Computed values

Formula & Space group & Theory & Remark & Result \\
\hline
Fr2NaSb & P63/mmc & HSE06 & - & calculated E$_g$ (direct) 0.73 eV; calculated electronic band gap E$_g$ with SOC included 0.53 eV; calculated lowest direct bandgap including spin-orbit interaction 0.53 eV \\
UK$_3$F$_7$ & I4$_1$/a & r²SCAN+U & - & magnetic moment 0.18 μ_B/atom \\
HfCoLa$_2$O$_6$ & P2$_1$/c & r²SCAN+U & - & DOS effective mass m$_d$* of the conduction band 14 m0; N$_C$ (300 K) 1.3e+21 per cm³; splitting between the lowest CB and the next like-spin CB 0.00 eV; hole effective mass m$_p$* 8.3 m0; density of states effective mass of holes 11 m0; VB effective density of states at room temperature 8.6e+20 per cm³ \\
Y2Fe3Ir & P63/mmc & r2SCAN & - & partial DOS of Y 4d states at E$_F$ per eV and Y atom 0.44; partial DOS of Fe 3d states at E$_F$ per eV and Fe atom 0.51; partial DOS of Ir 5d states at E$_F$ per eV and Ir atom 0.24 \\
BiCuO2 & P21/m & GW (G0W0@r²SCAN) & - & renormalisation factor Z at the valence-band maximum 0.69; Z(CBM) 0.79 \\
Ge$_3$AsP$_2$ & C2/m & r²SCAN+rVV10 & - & EFG V$_{zz}$ (As) -7.56 ×10²¹ V/m²; asymmetry parameter η of the As EFG tensor 0.48; magnitude of the As quadrupole coupling constant 56.9 MHz; highest zero-field quadrupole resonance frequency of the As nuclei 29.5 MHz \\
CoCa$_2$ & I4/mmm & r2SCAN & - & ε$_2$ at 3 eV excluding the intraband (Drude) term 5.8; ε$_2$ at 5 eV excluding the intraband (Drude) term 3.1 \\
RuBaAs & P4/nmm & r²SCAN+rVV10 & - & mean Bader basin volume V$_{Bader}$ of Ba 41.1 Å^3; mean Bader basin volume V$_{Bader}$ of Ru 18.0 Å^3; mean Bader basin volume V$_{Bader}$ of As 26.4 Å^3 \\
Sr3Zn3Ga & C2/m & r2SCAN & - & density of states at the Fermi level 0.65 per eV per atom \\
orthorhombic Sb$_2$S$_3$ & - & r²SCAN+rVV10 & - & energy spacing of the two uppermost valence bands 0.00 eV \\
HoH$_2$Br & R$\bar{3}$m & r²SCAN+rVV10 & - & energy spacing of the two uppermost valence bands 1.69 eV \\
ScAuCaSe$_3$ & P2$_1$/m & HSE06 & - & calculated energy band gap 0.20 eV \\
Y2GeO5 & Pnma & r2SCAN & - & elastic tensor component C$_{11}$ 227 GPa; elastic tensor component C$_{12}$ 96.1 GPa; elastic tensor component C$_{13}$ 96.6 GPa; elastic tensor component C$_{22}$ 264 GPa; elastic tensor component C$_{23}$ 132 GPa; elastic tensor component C$_{33}$ 240 GPa \\
BaCa2Zn6 & P6/mmm & r2SCAN & - & ε$_2$ at 3 eV excluding the intraband (Drude) term 3.4; ε$_2$ at 5 eV excluding the intraband (Drude) term 3.6 \\
TmBa$_2$O$_3$F & P4/nmm & HSE06 & 4f levels left out & calculated E$_g$ (direct) 4.98 eV \\
Sc4C2S & Cmcm & r2SCAN & - & elastic tensor component C$_{11}$ 271 GPa; elastic tensor component C$_{12}$ 61.6 GPa; elastic tensor component C$_{13}$ 54.9 GPa; elastic tensor component C$_{22}$ 213 GPa; elastic tensor component C$_{23}$ 78.9 GPa; elastic tensor component C$_{33}$ 207 GPa \\
GaPd$_6$Cr & P4/mmm & r2SCAN & - & compression modulus 172 GPa \\
In$_2$ZnTe$_3$S & P1 & r²SCAN+rVV10 & - & elastic tensor component C$_{45}$ 0.2 GPa; elastic tensor component C$_{46}$ 0.3 GPa; elastic tensor component C$_{56}$ 0.2 GPa \\
ZnNb$_4$Ta & P4/mmm & r2SCAN & - & 400–700 nm absorption cross section per volume of a sphere in water in the small-particle limit 13 μm²/μm³; 700–1350 nm absorption cross section per volume of a sphere in water in the small-particle limit 3.6 μm²/μm³ \\
MgNi2RhC & P4/mmm & r2SCAN & metallic, and in good metals electrons carry most of the heat & bulk modulus divided by modulus of rigidity 2.53; longitudinal wave speed c$_L$ 6.34 km s⁻¹; shear wave velocity 3.23 km s⁻¹; mean sound speed 3.62 km s⁻¹; Debye temperature θ$_D$ 476 K; minimum lattice thermal conductivity 1.4 W/mK \\
Mo2Pd3Pt & Pmm2 & r2SCAN & - & CIELAB lightness L* 82; redness (a*) 1; CIELAB yellow-blue coordinate b* -4; C* 4 \\
W$_5$Ta$_3$ & P4/mmm & r2SCAN & - & density of states at the Fermi level 0.42 per eV per atom \\
Nb$_2$FeO$_6$ & P4$_2$/mnm & r²SCAN+U & - & mean Bader basin volume V$_{Bader}$ of Fe 9.5 Å^3; mean Bader basin volume V$_{Bader}$ of Nb 8.9 Å^3; mean Bader basin volume V$_{Bader}$ of O 12.9 Å^3 \\
CoCd$_3$Cl$_8$ & R$\bar{3}$m & HSE06 & - & largest sphere-integrated Co moment magnitude 2.71 μ_B \\
Dy$_3$Si$_3$O$_{10}$F & P2$_1$/c & r2SCAN & - & fluorine 2p occupation number per atom 5.5; occupied F 2p band centre relative to the VBM -3.76 eV \\
InPd$_9$Mn$_2$ & P4/mmm & r2SCAN & - & mean Bader basin volume V$_{Bader}$ of Mn 10.9 Å^3; mean Bader basin volume V$_{Bader}$ of Pd 16.3 Å^3; mean Bader basin volume V$_{Bader}$ of In 14.4 Å^3 \\
InCeBa$_2$S$_5$ & Cmc2$_1$ & r²SCAN+rVV10 shifted to the HSE06 gap & - & calculated absorption edge offset above E$_g$ 0.07 eV; direct absorption edge (α = 10 μm⁻¹) 5.06 eV; optical absorption coefficient for vertical transitions at a wavelength of 589 nm 0.00 per μm; ideal PCE at 0.5 μm absorber thickness (direct transitions only) 10.4 % \\
NiAuSb4 & P21/c & r2SCAN & - & atomic volume 22.8 Å3/atom \\
Rh$_6$MgB$_5$ & C2/m & r2SCAN & - & atomic volume 11.9 Å3/atom \\
Ru$_5$Nb$_2$YB$_2$ & Cmmm & r2SCAN & - & elastic tensor component C$_{11}$ 456 GPa; elastic tensor component C$_{12}$ 157 GPa; elastic tensor component C$_{13}$ 143 GPa; elastic tensor component C$_{22}$ 414 GPa; elastic tensor component C$_{23}$ 143 GPa; elastic tensor component C$_{33}$ 443 GPa \\
AmYN$_2$ & R$\bar{3}$m & r2SCAN & - & magnetisation μ$_{0M}$ 1.16 T; spin polarization at E$_F$ 98 % \\
BiPtYb & F$\bar{4}$3m & r²SCAN+rVV10 & - & ytterbium 5d occupation number per atom 1.9; ytterbium 4f occupation number per atom 13.5; E$_F$-referenced center of mass of the occupied Yb 4f partial DOS -0.61 eV; platinum 5d occupation number per atom 9.1; E$_F$-referenced center of mass of the occupied Pt 5d partial DOS -3.02 eV; bismuth 6s occupation number per atom 1.5 \\